Computed values

crystal & space group & case & functional & result \\
\hline
Ba2ZnTe2F2 & P-4m2 & under +1.12% shear between [001] and [100] & r²SCAN & strain energy per atom 0.323 meV per atom; shearing stress 0.345 GPa \\
KScTi2O6 & Imm2 & - & GGA-PBEsol & softest optical mode frequency at q = 0 (negative if unstable) -151.8 cm⁻¹; average high-frequency dielectric constant 6.554; zero-frequency electronic refractive index (directional average) 2.560 \\